Computed values

When the SiH2Br2–TiSi2(131) adsorption system (Strukturbericht C54 substrate, Si/Ti termination, Miller indices in the a < b < c setting) is calculated with r2SCAN+rVV10//rev-vdW-DF2 (remark: the same calculation in rev-vdW-DF2 missed its lab check on binding energies; an adsorbate has partly split; some starts fell apart, so it may be short-lived), the Gibbs free energy change on adsorption (harmonic) at 200 °C and 10 Pa is -0.68 eV, the Gibbs free energy change on adsorption (harmonic) at 300 °C and 10 Pa is -0.42 eV and the Gibbs free energy change on adsorption (harmonic) at 400 °C and 10 Pa is -0.17 eV.

We ran HSE06 on r2SCAN geometries on an O atom (bonded to 2 In and 2 Zn; 3.28 Å from the defect) at an O vacancy holding one H (charge +1; as H on metal; the missing O was bonded to 4 Zn; nearest metals Zn at 1.7 Å, Zn at 2.0 Å, Zn at 2.4 Å, Zn at 2.6 Å and Zn at 3.4 Å) in amorphous In-Zn oxide (In:Zn = 1:3) (remark: such values missed their lab check; a learned potential made the glass; includes a lasting rearrangement of the glass) and found that its NQCC C_Q for ¹⁷O is 3.32 MHz.

When a Ge atom (in C6H20GeHfN3O3; bonded to 3 O, and to O of the surface) of the adsorbed product of the step Ge-O-H* + Hf(NMe2)4 → Ge-O-Hf(NMe2)3* + HNMe2 (earlier: GeCl4 binds at O-H and loses Cl as HCl, then H2O replaces the grafted group's Cl with OH, releasing HCl (three times)) on (101) face of alpha-cristobalite SiO2 carrying 4.9 hydroxyls per square nanometre as single silanols (adsorbate coverage of 0.61 per nm²) is calculated with HSE06 ΔSCF on r2SCAN+rVV10 geometries (remark: not checked against measurements; a 3p hole stands in for the 3d one; the product may have lower forms), the ΔBE(Ge 3d5/2) vs. gas-phase GeCl4 (reference Ge bonded to 4 Cl) is -2.12 eV.

When the etch step *OH + *OH → *O + H2O(g) (H2O forming from OH and a neighbouring OH; once the site has reacted with 2 HBr) on clean monoclinic ZrO2(-111) surface (A = 1.33 nm² per surface cell) is calculated with rev-vdW-DF2//r2SCAN+rVV10 (remark: not checked against measurements; a better way to the gas may need less), the energy of the desorbed gaseous product relative to its adsorbed state is 1.63 eV.

When an In atom (bonded to 5 O; 3.54 Å from the defect) at interstitial H (charge -1; as H on metal; nearest metals Ga at 1.6 Å, In at 2.7 Å, Ga at 2.7 Å, Ga at 2.9 Å and Zn at 2.9 Å) in low-density amorphous InGaZnO4 (5.24 g/cm³) is calculated with HSE06 on r2SCAN geometries (remark: such values missed their lab check, which had only other elements; a learned potential made the glass; usually not the lowest form at this charge; the sign means little, as η is near 1), the C_Q(¹¹⁵In) is -93 MHz.

When subsurface oxygen occupying an interstitial position in Si-terminated Mo3Si(110) (least strongly bound atom of the O adlayer (4.4 nm⁻², 3 per cell), lowest-energy site at a depth of up to 2.15 Å, other adatoms remaining on the surface) is calculated with rev-vdW-DF2 (remark: a host atom moved far off its site), the lowest of the three vibrational frequencies of O (host atoms fixed) is 219 cm-1, the middle of three vibrational eigenfrequencies with only the O atom free to move is 315 cm-1 and the highest of the three vibrational frequencies of O (host atoms fixed) is 585 cm-1.

When an O atom (neighbours Ga at 1.83 Å (which has 4 O), Zn at 1.95 Å (4 O), In at 2.10 Å (6 O); H at 2.20 Å; 2.2 Å from the defect) at interstitial H (charge 0; as H on metal; nearest metals Zn at 1.8 Å, Zn at 1.9 Å, Zn at 2.6 Å, Ga at 2.6 Å and Zn at 3.0 Å) in In-Ga-Zn oxide (amorphous, 2:1:3 metal atomic ratio) is calculated with LAK on r2SCAN geometries (remark: a learned potential made the glass; the structure isn't a minimum in HSE06; this form is never the stable one in HSE06), the integrated s spin density within the atom's PAW sphere is 0.004 electrons and the atomic p spin population (PAW sphere) is 0.096 electrons.

We ran optB88-vdW//rev-vdW-DF2 on the reaction CH3C(CH3)OH* → CH3C(CH2)OH* + H* on Ru(0001) (remark: not checked against measurements) and found that its ΔrE for separately adsorbed species is -0.37 eV.